DFT results

Q: What does r2SCAN give for Au4Bi3Pb4Sb (P-43m) (remark: doubtful)?
A: The DOS within ~0.4 eV of EF is 0.334 states/eV per atom.